Simulation summary

When CuFeSe2 [R3m] is calculated with r2SCAN, the calculated band gap is 0.00 eV.

We ran PBE on BeB2O4 [I-42d] and found that its calculated band gap is 7.41 eV.

We ran HSE06 on CaAl2O(BO3)2 [R-3c] and found that its calculated band gap is 6.58 eV.

When LiNbN2 [R-3m] is calculated with HSE06, the calculated band gap is 1.05 eV.

We ran r²SCANh on melilite-type Ba2MgGe2O7 and found that its calculated band gap is 5.33 eV.

When LiFe(O2)2 [P42/n] is calculated with HSE06, the calculated band gap is 3.21 eV.

When Mg2AlB2 [P-6m2] is calculated with r2SCAN, the calculated band gap is 0.00 eV.

When PbCO3 [P213] is calculated with HSE06, the calculated band gap is 5.48 eV. When PbCO3 (Pnma) is measured, the band gap is 4.4 eV.